Calculated properties

[rev-vdW-DF2] Ni_6 cluster on graphene, unreacted with the surface (remark: the same calculation in r2SCAN+rVV10 missed its lab check; the program warned about an electronic state): energy of the heaped or upright form less the flat-lying form = -1.35 eV
[r²SCAN+rVV10] 3-atom Ir cluster on the Ir(111) surface, unreacted with the surface (remark: this method missed its lab check): energy of the heaped or upright form less the flat-lying form = 1.42 eV
[RPBE] supported W_4 cluster on bare c-TaN(100) with a distorted substrate, unreacted with the surface (remark: the same calculation in r2SCAN+rVV10 missed its lab check; rests on an intact structure that is metastable against reacting with the surface; a soft, vacancy-free slab, unlike the real crystal): energy of the heaped or upright form less the flat-lying form = 1.29 eV
[RPBE] Ta_4/TiN(100) (clean surface), unreacted with the surface (remark: the same calculation in r2SCAN+rVV10 missed its lab check): energy of the heaped or upright form less the flat-lying form = 2.25 eV